Al5Ni2RhCo2 (P4mm, tetragonal)
functional: SevenNet-l3i5 (machine-learned potential)
formation energy: -0.74 eV/atom

Al3CoPt2Hf3 (P-62m, hexagonal)
functional: HSE06
formation energy: -0.92 eV/atom

BiTi2Sc2Sb (I4mm, tetragonal)
functional: HSE06
remark: doubtful: it includes the strain energy of another functional's geometry
formation energy: -0.64 eV/atom

CoMoTi2 (Fm-3m, cubic)
functional: PBEsol
formation energy: -0.28 eV/atom